Calculated properties

niobium nitride [P-6m2, No. 187], vacancy-mediated migration of ruthenium, on the Nb sublattice, in a pair with one Nb vacancy by PBEsol on r2SCAN geometries (remark: not checked against measurements) => solute-vacancy binding energy (positive if they attract) 1.05 eV
low-density non-crystalline InGaZnO4 (mass density 4.75 g/cm³), Ga atom (bonded to 4 O; 2.46 Å from the defect) at an O vacancy holding two H (charge +2; as one H on metal and a hydroxyl; the missing O was bonded to 2 In and 1 Zn; nearest metals In at 2.0 Å, Zn at 2.5 Å, Zn at 2.8 Å, Zn at 3.7 Å and Ga at 4.0 Å) by r2SCAN (remark: such values missed their lab check; a learned potential made the glass; includes a lasting rearrangement of the glass) => quadrupole coupling C_Q of ⁷¹Ga 21.6 MHz, field-gradient asymmetry η 0.39
diamond (carbon), substitutional gallium (Ga_C) by r2SCAN => distance from the Ga atom to its nearest neighbour, C (charge 0) 1.77 Å, displacement of the Ga atom from the lattice site (charge 0) 0.03 Å, distance from the Ga atom to its nearest neighbour, C (charge -1) 1.78 Å, displacement of the Ga atom from the lattice site (charge -1) 0.00 Å
polar orthorhombic (Pca21) HfO2 with La on 6.25% of the cation sites and Mo on 3.12% of the cation sites, at zero stress, single quasirandom Hf29La2MoO64 supercell without domain walls, tensor axes: 1 long axis, 3 along P (P = 0 in fluorite) by r2SCAN (remark: not checked against measurements) => elastic constant C11 290 GPa, elastic constant C22 376 GPa, elastic constant C33 374 GPa, elastic constant C23 122 GPa, elastic constant C13 85 GPa, elastic constant C12 111 GPa